Computed values

When monoclinic TlAgP2S6 (No. 5) is calculated with r2SCAN+rVV10, the atomic volume is 22.2 A^3/atom.
When cubic K2RuTaO6 (No. 225) is calculated with r2SCAN+rVV10, the atomic volume is 12.1 A^3/atom.
When rhombohedral Co2In2Cr7S16 (No. 160) is calculated with HSE, the atomic volume is 19.1 A^3/atom.
When monoclinic FeHfO3 (No. 9) is calculated with r2SCAN+U, the atomic volume is 11.8 A^3/atom.
We ran GGA-PBE on trigonal Mn2TeO6 (No. 163) and found that its atomic volume is 10.7 A^3/atom.
When monoclinic Ca2MnSbO6 (No. 11) is calculated with r²SCAN, the atomic volume is 11.7 A^3/atom.
When monoclinic AgAuS (No. 15) is calculated with r2SCAN+rVV10, the atomic volume is 20.4 A^3/atom.
When trigonal Cr2Si2O7 (No. 162) is calculated with r2SCAN+U, the atomic volume is 11.9 A^3/atom.